crystal	symmetry	system	method	density of states within about 0.4 eV of the Fermi energy [states/eV per atom]
β-Cr2N	P-31m	Ti substituting for Cr, 1 in 18	SCAN	1.002